At the r²SCAN level, Si substituting for In in Y2ScInN4 [R3m] (1 in 4) (remark: doubtful: the result may have an error that comes from the set-up or the analysis) shows an average distance from the impurity site to the 6 nearest atoms of 2.192 Å.
According to r²SCAN, substitutional Mg on the Na site (MgNa) (site 1 of 2) in sodium tetraselenide [I-42d, no. 122] (1 of 16 replaced) (remark: doubtful: the k-mesh, or the interpolation on it, may be too coarse) has an average distance from the impurity site to the 6 nearest atoms of 2.752 Å.
At the r²SCAN level, substitutional Be on the Mg site (BeMg) in gamma-magnesium orthogermanate (1 of 8 replaced) (remark: doubtful: the result may have an error that comes from the set-up or the analysis) shows an average distance from the impurity site to the 6 nearest atoms of 2.059 Å.
According to r²SCAN, As substituting for Te (next to 1 Cd, 3 Pb and 2 Sn) in Pb2CdSnTe4 [P2/m] (12.5% As) has an average distance from the impurity site to the 6 nearest atoms of 3.005 Å.
According to HSE06, substitutional Ni on the Mg site (NiMg) in calcium titanate-type magnesium aluminate (1 of 6 replaced) (remark: doubtful: the cells may differ in a second way, such as a distortion that only some of them made, so their differences needn't come from the stated change) has an average distance from the impurity site to the 6 nearest atoms of 2.128 Å.
According to r²SCAN, Pb substituting for Li in Li3NbO4 [I-43m] (1 in 12) has an average distance from the impurity site to the 6 nearest atoms of 2.439 Å and a ΔV_atom/V_atom of 11.58 %.
At the rVV10 level, substitutional Be on the Li site (BeLi) in lithium oxide LiO8 [P-1, no. 2] (1 of 4 replaced) (remark: doubtful: a missing or small moment may come from starting with too little spin, or none) shows an average distance from the impurity site to the 6 nearest atoms of 1.985 Å and a ΔV_atom/V_atom of 0.764 %.
According to r²SCAN, substitutional Sb on the Mg site (SbMg) in strontium magnesium hydride SrMg2H6 [P4/mmm, no. 123] (1 of 8 replaced) has an average distance from the impurity site to the 6 nearest atoms of 2.440 Å and a ΔV_atom/V_atom of 2.298 %.
According to r²SCAN, O substituting for As in NiAs-type AlAs [P63/mmc] (1 in 18) (remark: doubtful: a label or description may not fit the structure that was computed) has an average distance from the impurity site to the 6 nearest atoms of 2.521 Å.
At the GGA-PBEsol level, substitutional Pt on the Tl site (PtTl) (site 1 of 2) in Tl2HgGeBr6 [R3, no. 146] (1 of 6 replaced) shows an average distance from the impurity site to the 6 nearest atoms of 2.564 Å and a ΔV_atom/V_atom of 6.591 %.
According to r²SCAN, substitutional Sc on the La site (ScLa) in a sheet of lanthanum thallium iodide LaTlI (1 of 8 replaced) (remark: doubtful: a reported test of magnetic order or of stability may not show what is said of it) has an average distance from the impurity site to the 6 nearest atoms of 3.058 Å.
At the r²SCAN level, substitutional Cu on the Ti site (CuTi) (6-fold site) in titanium aluminum nitride Ti4AlN3 [P6_3/mmc, no. 194] (dopant: Cu, 12.5%) shows an average distance from the impurity site to the 6 nearest atoms of 2.335 Å and a ΔV_atom/V_atom of 2.748 %.
According to r²SCAN, substitutional As on the S site (AsS) in mercury thallium sulfide HgTl4S2 [P-1, no. 2] (1 of 10 replaced) (remark: doubtful: the result may have an error that comes from the set-up or the analysis) has an average distance from the impurity site to the 6 nearest atoms of 3.012 Å.
At the r²SCAN level, substitutional Ga on the Cd site (GaCd) in Pb3CdSSe3 [P1, no. 1] (1 of 4 replaced) (remark: doubtful: a label or description may not fit the structure that was computed) shows an average distance from the impurity site to the 6 nearest atoms of 2.883 Å.
At the r²SCAN level, P substituting for C (next to 3 Mo and 3 Zr) in Zr2TiMoC4 [R3m] (1 in 16) (remark: doubtful: the cell, or its vacuum, may be too small for this result) shows an average distance from the impurity site to the 6 nearest atoms of 2.474 Å.
According to r2SCAN+D3(BJ), substitutional B on the Te site (BTe) (6-fold site) in rhombohedral arsenic telluride (1 of 21 replaced) (remark: doubtful: a label or description may not fit the structure that was computed) has an average distance from the impurity site to the 6 nearest atoms of 2.584 Å.